{"formula": "Ag₃AuIn₈", "sg": "P422, tetragonal", "xc": "PET-OMat-S (machine-learned potential)", "K0 [GPa]": 53}
{"formula": "Ti₅Pt₄Pd", "sg": "P4/mmm, tetragonal", "xc": "EAM (force field)", "K0 [GPa]": 152}
{"formula": "IrPd₃Ge₂Si₂", "sg": "Pm, monoclinic", "xc": "GGA-PBEsol", "K0 [GPa]": 170}
{"formula": "Ti₄CoAg", "sg": "P4/mmm, tetragonal", "xc": "EAM (force field)", "K0 [GPa]": 108}
{"formula": "MoCoGa", "sg": "I4mm, tetragonal", "xc": "GGA-PBEsol", "K0 [GPa]": 221}
{"formula": "SrNiSi2", "sg": "R3m", "xc": "PET-OMat-S (machine-learned potential)", "K0 [GPa]": 78}
{"formula": "Na5AsO4Te", "sg": "P4/nmm", "xc": "MACE-MPA-0+D3(BJ) (machine-learned potential)", "K0 [GPa]": 33}
{"formula": "LuLi₅", "sg": "C2/m, monoclinic", "xc": "PET-OMAD-S (machine-learned potential)", "K0 [GPa]": 17}
{"formula": "Rh₃Ga₂Al₂", "sg": "R-3m, rhombohedral", "xc": "GGA-PBEsol", "K0 [GPa]": 171}
{"formula": "NaLi₂Rh₃S₆", "sg": "R-3, rhombohedral", "xc": "r²SCAN", "K0 [GPa]": 75}
{"formula": "Zn₂PN₃", "sg": "Cmc2₁, orthorhombic", "xc": "GGA-PBEsol", "K0 [GPa]": 192}
{"formula": "Ti₄VGe₃", "sg": "I4/mcm, tetragonal", "xc": "GGA-PBEsol", "K0 [GPa]": 155}